According to ωB97M-V/SMD//B3LYP-D4, the Hf–O cleavage reaction Hf(OSiH3)2(OH)–OSiH3 + HF + H3O⁺ in water (hafnium silicate cluster model) (3 further explicit waters, etchant at 1 mol/L, its parts already together, a second alternative to the lowest path found, a path on which the metal first binds the new group) (remark: this method missed its lab check; the metal has fewer neighbors than in many solids, so may react far more easily than its film; the metal may hold too few waters; ωB97M-V's barriers on metals are below measured ones; forms with a further bridge, which can be much lower, were left out) has a largest free energy barrier at 25 °C measured from the reactants or any preceding minimum of 36.5 kJ mol⁻¹.

According to r²SCAN, an In atom (bonded to 5 O; to 6 O without the defect; 2.50 Å from the defect) at an O vacancy (charge 0; the missing O was bonded to 2 In and 1 Ga; nearest metals Ga at 1.4 Å, In at 2.1 Å, In at 2.5 Å, Ga at 2.9 Å and Ga at 3.3 Å) in amorphous In-Ga mixed oxide with a molar In-to-Ga ratio of 1:2 (remark: such values missed their lab check, which had only other elements; a learned potential made the glass) has a nuclear quadrupole interaction constant C_Q(¹¹⁵In) of 171 MHz and an electric field gradient asymmetry parameter of 0.55.

According to RPBE, fcc Rh Σ3(111)[1-10] symmetrical tilt grain boundary with Zr solute (area per solute atom of 0.75 nm²) (remark: only its sign in r2SCAN was checked against measurements) has a Rice-Wang change in work of separation per solute atom, solute at its most stable site on either fracture surface (negative if embrittling) of -0.30 eV.

At the PBEsol ΔSCF on r2SCAN+rVV10 geometries level, a surface Ga atom (bonded to 3 As, and to Cl of the adsorbate; 0.2 Å below the adsorbate-free surface's top heavy atom) beside reacted SiHCl3 (split into Cl2HSi (on As) and Cl (on Ga)) on clean GaAs(110) (coverage 0.74 × 10¹⁴ cm⁻²) (remark: its lab check passed, but had no case like this; its calibration, in a metal, may not carry over; other products may be lower) shows an EB(Ga 2p3/2) (adsorbate-free surface E_vac = 0, calibrated to one experimental line) of 1121.81 eV.